| formula | system | theory | remark | ¹¹⁵In quadrupolar coupling constant C_Q [MHz] |
|---|---|---|---|---|
| amorphous InGaZnO4 of low density (4.75 g/cm³) | In atom (bonded to 5 O; 3.91 Å from the defect) at interstitial H (charge -1; as H on metal; nearest metals Zn at 1.6 Å, Zn at 1.7 Å, Ga at 3.7 Å, In at 3.8 Å and Zn at 3.9 Å) | HSE06 on r²SCAN geometries | such values missed their lab check, which had only other elements; a learned potential made the glass; usually not the lowest form at this charge; includes a lasting rearrangement of the glass | 59 |